First-principles data

r2SCAN predicts that Rh solute in tantalum mononitride [P-6m2, #187] (chemical potentials bounded by the elemental phases or spontaneous vacancy formation, competing compounds not considered) (remark: this method missed its lab check) has an activation energy for Ta-vacancy-mediated diffusion at equilibrium under Ta-rich conditions, referenced to the most stable site of 6.13 eV, an equilibrium Ea for N-vacancy-assisted diffusion from the ground-state site, Ta-rich of 8.84 eV, an equilibrium Ea for Ta-vacancy-assisted diffusion from the ground-state site, N-rich of 3.48 eV and an activation energy for N-vacancy-mediated diffusion at equilibrium under N-rich conditions, referenced to the most stable site of 16.80 eV.

PBEsol on r2SCAN geometries predicts that Fe solute in tantalum disilicide [P6222, #180] (chemical potentials bounded by the elemental phases or spontaneous vacancy formation, competing compounds not considered) (remark: the same calculation in r2SCAN missed its lab check; this route is in doubt) has an activation energy for Ta-vacancy-mediated diffusion at equilibrium under Ta-rich conditions, referenced to the most stable site of 9.62 eV and an equilibrium Ea for Ta-vacancy-assisted diffusion from the ground-state site, Si-rich of 6.76 eV.

r2SCAN gives dissolved Sb in Ta2C [P-3m1] (rich limits set by the pure elements or spontaneous vacancies, ignoring other compounds) (remark: this method missed its lab check) an activation energy for Ta-vacancy-mediated diffusion at equilibrium under Ta-rich conditions, referenced to the most stable site of 8.49 eV and an equilibrium Ea for Ta-vacancy-assisted diffusion from the ground-state site, C-rich of 7.39 eV.

PBEsol on r2SCAN geometries predicts that Rh solute in tantalum monocarbide [Fm-3m, #225] (chemical potentials bounded by the elemental phases or spontaneous vacancy formation, competing compounds not considered) (remark: the same calculation in r2SCAN missed its lab check) has an activation energy for Ta-vacancy-mediated diffusion at equilibrium under Ta-rich conditions, referenced to the most stable site of 7.77 eV, an equilibrium Ea for C-vacancy-assisted diffusion from the ground-state site, Ta-rich of 3.66 eV, an equilibrium Ea for Ta-vacancy-assisted diffusion from the ground-state site, C-rich of 7.34 eV and an activation energy for C-vacancy-mediated diffusion at equilibrium under C-rich conditions, referenced to the most stable site of 4.95 eV.